DFT results

formula; symmetry; case; functional; result
lithiotantite (LiO8Ta3); -; -; the study of doping limits (r2SCAN, against HSE06's band edges); "n-type pinning energy below the CBM 0.21 eV; p-type pinning energy relative to the VBM 2.23 eV"
Se12SnTh4Y2; P-1, No. 2; -; r2SCAN+rVV10; net magnetic moment μ 0.00 μB per atom
Hg2In3S12ScSn2; C2/m, No. 12; -; r2SCAN+rVV10; "calculated density 5.04 g/cm3; E_coh 3.63 eV atom⁻¹"
Cl4Cs2Ge; Pnma, No. 62; -; r2SCAN+rVV10; "calculated density 3.39 g/cm3; energy relative to competing phases 9 meV atom⁻¹; E_coh 3.35 eV atom⁻¹"
LiMgScTe3; P6_322, No. 182; -; hybrid DFT (HSE06); computed direct band gap 1.82 eV
Ge6Y5; Cmmm, No. 65; -; DFT (r2SCAN); "calculated density 5.95 g/cm3; energy relative to competing phases 45 meV atom⁻¹; E_coh 4.85 eV atom⁻¹; DOS(EF) 0.38 per eV per atom"
Rh2ZnGe; Fm-3m; (331) surface; DFT (r2SCAN); work function φ 4.61 eV
Cu3H2O12Si4; P-1, No. 2; -; r2SCAN+U+rVV10; "G-modulus 29 GPa; Young's modulus of elasticity 73 GPa"